* tetragonal Zr2NbAl2 [P4/mbm, no. 127]: DFT-r2SCAN shear modulus G 72.9 GPa, Young's modulus E 181 GPa, Poisson coefficient 0.24, crystal density 5.58 g/cm^3, K 116 GPa, universal anisotropy index A^U 0.78
* rhombohedral Fe12P5 [R32, no. 155]: DFT-r2SCAN shear modulus G 84.9 GPa, Young's modulus E 218 GPa, Poisson coefficient 0.29, crystal density 7.19 g/cm^3, K 171 GPa, universal anisotropy index A^U 0.12